Calculations on LaMnCu (Imma, No. 74) with AM05 (remark: not the ground state) yield a density of states within about 0.2 eV of the Fermi level of 1.301 states/eV per atom, a spin polarisation near the Fermi level of -37.16 % and a largest spin moment on one atom of 3.132 μB.